Computed values

AgMnAs2O7 (C2) by r2SCAN+U → V/N 12.6 Å³/atom
TiIrPtZn (I-4m2) by r²SCAN → temperature coefficient of resistivity at 300 K 0.36 % per K, volume resistivity at 77 K 1.6 uOhm cm, 300 K resistivity of a 8 nm line along the most conductive of the three axes 5.9 uOhm cm, current-weighted electron mean free path at 300 K 13 nm, transport relaxation time τtr (Drude model, 300 K) 18 fs, electronic heat conductivity λe at 300 K by the Wiedemann–Franz–Lorenz law 73 W/mK